Computed values

Compound & Symmetry & Theory & Bulk modulus [GPa] \\
\hline
Al2Ga2P3Sb & Cmm2 & GFN1-xTB (tight binding) & 70 \\